First-principles data

At the rVV10 level, Pb₂SbNbO₆ (space group Pmm2) shows a heat of formation of -1.80 eV per atom. At the rev-vdW-DF2 level, Sn3PtSe8 (space group P-3m1) (+0.8% biaxial strain in the (0001) plane) shows a theoretical band-gap energy of 0.00 eV.